{"formula": "the first intermediate in the aqueous oxidation of the Si-Si bond of SiH2(OH)-Si(SiH3)3 (a cluster model of silicon) by H2O2", "case": "3 further explicit waters, etchant at 1 mol/L, multistep oxidation; at this point: adduct", "xc": "B3LYP-D4/C-PCM", "remark": "a structure keeps a stray imaginary mode", "Si-Si bond distance (bond to the leaving group) [Å]": 2.373}
{"formula": "third transition state in the aqueous cleavage of the Si-Si bond of SiF-Si across the dimer of a nine-atom cage cut from Si(100) and capped with H (a cluster model of silicon) by OH⁻", "case": "3 further explicit waters, etchant at 1 mol/L, associative path; at this point: H transfer", "xc": "B3LYP-D4/C-PCM", "Si-Si bond distance (bond to the leaving group) [Å]": 3.943, "magnitude of the imaginary frequency ν‡ [cm⁻¹]": 969}